Computed values

Crystal	Case	Method	Remark	Result
bare Cu(111)	surface Cu atom (bonded to 9 Cu, and to B of the adsorbate; level with the adsorbate-free surface's top heavy atom; one of 2 alike) beside the adsorbed product of the step BH3 → BH2* + H*, coverage 1.14 per nm²	r2SCAN on r2SCAN+rVV10 geometries	the product may have lower forms	ground-state Bader charge of Cu -0.01 e; Bader charge of Cu with the core hole (hole charge included) 0.47 e; difference between the highest and lowest initial-state Cu 2p3/2 shifts of like atoms 0.06 eV
m-HfO2	interstitial Cu next to C substituting for O, charge -1, on the O site with 4 Hf at 2.14 to 2.25 Å, atom: Cu with 3 O at 1.90 to 2.44 Å, 1 C at 1.92 Å and 5 Hf at 2.57 to 2.81 Å, part of the defect	r2SCAN	-	ground-state Bader charge of Cu 0.46 e